Task: estimate the r2SCAN result for KTl₃Cr₂O₈ [P-3m1].
Answer: per-atom electron population of the occupied Cr(3d) states 3.9, Cr 3d-band center vs. VBM (occupied states) -3.75 eV, per-atom electron population of the occupied O(2p) states 4.7 and O 2p-band center vs. VBM (occupied states) -2.17 eV

Q: What does r2SCAN+U give for Cu₂SnF₈ [C2/m]?
A: The per-atom electron population of the occupied F(2p) states is 5.7 and the F 2p-band center vs. VBM (occupied states) is -3.26 eV.

Q: What does r2SCAN give for HfPdAgAl [F-43m]?
A: The per-atom electron population of the occupied Al(3p) states is 2.6 and the mean energy of the filled aluminum 3p states measured from the Fermi level is -3.15 eV.

Task: estimate the r2SCAN result for LaAg6Zn6 [Immm].
Answer: per-atom electron population of the occupied Zn(3d) states 10 and mean energy of the filled zinc 3d states measured from the Fermi level -7.63 eV

Q: What does r2SCAN give for MgGa12Al7 [R-3]?
A: The per-atom electron population of the occupied Ga(4s) states is 1.2, the mean energy of the filled gallium 4s states measured from the Fermi level is -5.58 eV, the per-atom electron population of the occupied Ga(4p) states is 1.9, the mean energy of the filled gallium 4p states measured from the Fermi level is -3.97 eV, the per-atom electron population of the occupied Al(3p) states is 2.0 and the mean energy of the filled aluminum 3p states measured from the Fermi level is -4.54 eV.

Task: estimate the r2SCAN result for Y₂CoSb [P2₁/m].
Answer: per-atom electron population of the occupied Y(4d) states 2.1, mean energy of the filled yttrium 4d states measured from the Fermi level -1.90 eV, per-atom electron population of the occupied Co(3d) states 7.8, mean energy of the filled cobalt 3d states measured from the Fermi level -2.05 eV, per-atom electron population of the occupied Sb(5s) states 1.5 and mean energy of the filled antimony 5s states measured from the Fermi level -9.95 eV

Q: What does r2SCAN+rVV10 give for YAlSe3 [Pm]?
A: The per-atom electron population of the occupied Y(4d) states is 1.8, the per-atom electron population of the occupied Al(3p) states is 1.7, the per-atom electron population of the occupied Se(4p) states is 4.6 and the Se 4p-band center vs. VBM (occupied states) is -1.95 eV.

Task: estimate the r2SCAN result for LaRu3Si7 [R-3c].
Answer: per-atom electron population of the occupied Si(3p) states 2.6 and mean energy of the filled silicon 3p states measured from the Fermi level -4.14 eV

Task: estimate the r2SCAN result for Co₂RhSn₃ [Cmmm].
Answer: per-atom electron population of the occupied Co(3d) states 7.9, mean energy of the filled cobalt 3d states measured from the Fermi level -1.96 eV, per-atom electron population of the occupied Rh(4d) states 8.5, mean energy of the filled rhodium 4d states measured from the Fermi level -2.96 eV, per-atom electron population of the occupied Sn(5s) states 1.4 and mean energy of the filled tin 5s states measured from the Fermi level -7.98 eV

Task: estimate the r2SCAN result for Mg₅Pt₄Ga [P4/mmm].
Answer: per-atom electron population of the occupied Pt(5d) states 9.4, mean energy of the filled platinum 5d states measured from the Fermi level -3.38 eV, per-atom electron population of the occupied Ga(4s) states 1.5, mean energy of the filled gallium 4s states measured from the Fermi level -6.15 eV, per-atom electron population of the occupied Ga(4p) states 2.8 and mean energy of the filled gallium 4p states measured from the Fermi level -3.18 eV

Q: What does r2SCAN give for LaPdCuGa [R3m]?
A: The per-atom electron population of the occupied La(5d) states is 2.0, the mean energy of the filled lanthanum 5d states measured from the Fermi level is -2.29 eV, the per-atom electron population of the occupied La(4f) states is 0.2, the mean energy of the filled lanthanum 4f states measured from the Fermi level is -1.91 eV, the per-atom electron population of the occupied Pd(4d) states is 9.3 and the mean energy of the filled palladium 4d states measured from the Fermi level is -3.43 eV.

Task: estimate the r2SCAN result for MgSnSi₂O₆ [C2/c].
Answer: per-atom electron population of the occupied Sn(5s) states 1.6, Sn 5s-band center vs. VBM (occupied states) -3.61 eV, per-atom electron population of the occupied Sn(5p) states 1.1, Sn 5p-band center vs. VBM (occupied states) -3.53 eV, per-atom electron population of the occupied Si(3p) states 0.9 and Si 3p-band center vs. VBM (occupied states) -5.92 eV

Task: estimate the r2SCAN result for BaMgAgGe2 [I-4m2].
Answer: per-atom electron population of the occupied Ge(4p) states 3.7 and mean energy of the filled germanium 4p states measured from the Fermi level -2.24 eV

Task: estimate the r2SCAN result for La₃SiN₄F [Pnma].
Answer: per-atom electron population of the occupied La(5d) states 1.3, La 5d-band center vs. VBM (occupied states) -2.40 eV, per-atom electron population of the occupied La(4f) states 0.2, La 4f-band center vs. VBM (occupied states) -1.57 eV, per-atom electron population of the occupied Si(3p) states 0.9 and Si 3p-band center vs. VBM (occupied states) -3.42 eV

Task: estimate the r2SCAN result for BaZn₂GaSn [I4mm].
Answer: per-atom electron population of the occupied Ba(5p) states 6.0, mean energy of the filled barium 5p states measured from the Fermi level -13.51 eV, per-atom electron population of the occupied Zn(3d) states 10, mean energy of the filled zinc 3d states measured from the Fermi level -7.37 eV, per-atom electron population of the occupied Ga(4s) states 1.5 and mean energy of the filled gallium 4s states measured from the Fermi level -6.19 eV

Task: estimate the r2SCAN result for ScWIr₆ [P4/mmm].
Answer: per-atom electron population of the occupied Sc(3d) states 2.0, mean energy of the filled scandium 3d states measured from the Fermi level -2.88 eV, per-atom electron population of the occupied W(5d) states 4.8, mean energy of the filled tungsten 5d states measured from the Fermi level -3.85 eV, per-atom electron population of the occupied Ir(5d) states 7.9 and mean energy of the filled iridium 5d states measured from the Fermi level -3.38 eV